[DD-RSH-CAM] zincblende cadmium sulphide, substitutional gallium impurity at the cadmium site: distance from the Ga atom to its nearest neighbour, S (charge +1) = 2.33 Å, displacement of the Ga atom from the lattice site (charge +1) = 0.01 Å
[hybrid DFT (HSE06)] rhombohedral molybdenum disulphide, substitutional gallium impurity at the molybdenum site: distance from the Ga atom to its nearest neighbour, S (charge -3) = 2.41 Å, displacement of the Ga atom from the lattice site (charge -3) = 0.01 Å